Computed values

- VSnS4, 2D form, strained +0.75% along both in-plane axes: PET-OMat-S (machine-learned potential) energy difference ΔE with respect to the unstrained lattice 1.055 meV per atom, mean normal membrane stress (tension positive) 0.607 N/m
- V2SSe3 (P3m1), (0001)-plane biaxial strain: -2%: GGA-PBE magnetization M 0.3 μ_B/atom